WC gives a (11-20) slab of rhombohedral SnGeSeTe [R3m] (8.4 Å film) an ionization energy of 4.80 eV.
r2SCAN predicts that the W(V) defect in trigonal NbVP [P31m] (1 in 9) has a DOS within ~0.4 eV of E_F of 0.520 states/eV per atom.
r2SCAN predicts that the neutral V(S) defect (site 2 of 2) in a sheet of Pt3TeS4Se (36-atom cell) (remark: doubtful) has an EA of 4.36 eV.
HISS predicts that a neutral La vacancy in KLaFe2O6 [P4/mmm] (40-atom cell) has a maximum local spin moment of 3.644 Bohr magnetons.
r2SCAN gives the neutral Cu(i) defect in hexagonal NbCuSe2 [P63mc] (32-atom cell, from the pure elements) an E_form of 1.61 eV.
r2SCAN predicts that the neutral v(V) defect (8-fold site) in tetragonal V3Pd2 [I4/mmm] (25-atom cell, V-rich) has an E_form of 2.68 eV.
PET-OMat-S (machine-learned potential) predicts that monoclinic Co3Rh2PtNi2 [Cm] has a G_H of 93.09 GPa, a Young's modulus (Voigt–Reuss–Hill average) of 233.8 GPa, a largest normal-mode wavenumber at the simulation cell's Brillouin-zone center of 266.9 cm^-1, a mixing energy relative to Co5PtNi2 and Rh5PtNi2 in the Cm structure of 11.42 meV per atom, a Poisson's ratio from the Hill-averaged bulk and shear moduli of 0.256 and a longitudinal sound velocity v_l (polycrystalline) of 4.947 km s⁻¹.
MVS predicts that a slab cut parallel to the (001) plane of CaCrO3 (about 8 Å thick) (remark: not the ground state) has a workfunction of 5.13 eV.